When MoCrMn<sub>4</sub> [No. 216] is calculated with r²SCAN, the calculated band gap is 0.0 eV.
When ScFeC<sub>2</sub> [No. 129] is calculated with r²SCAN, the mean Bader charge (Sc) is 1.74 e, the mean Bader charge (Fe) is 0.47 e and the mean Bader charge (C) is -1.11 e.
We ran r²SCAN on MoCrIr<sub>2</sub> [No. 25] and found that its net moment is 0.0 μB per atom.
We ran r²SCAN on TiV<sub>2</sub>Ru<sub>5</sub>B<sub>2</sub> [No. 127] and found that its mean Bader charge (Ti) is 1.39 e, its mean Bader charge (V) is 1.24 e, its mean Bader charge (Ru) is -0.70 e and its mean Bader charge (B) is -0.19 e.
We ran r²SCAN on Cs<sub>2</sub>TlInF<sub>6</sub> [No. 225] and found that its mean Bader basin volume (Cs) is 36.8 Å³, its mean Bader basin volume (Tl) is 26.9 Å³, its mean Bader basin volume (In) is 11.0 Å³ and its mean Bader basin volume (F) is 16.7 Å³.
We ran HSE on ordered K<sub>0.5</sub>Na<sub>0.5</sub>C [No. 62] and found that its calculated least direct gap is 5.55 eV and its calculated band gap with spin-orbit coupling is 5.47 eV.
We ran r²SCAN on PdAg<sub>4</sub>Au<sub>7</sub> [No. 2] and found that its calculated band gap with spin-orbit coupling is 0.00 eV.
When RhAl7 [Fm-3m] is calculated with r²SCAN, the interband ε2 (3 eV) is 14 and the interband ε2 (5 eV) is 7.5.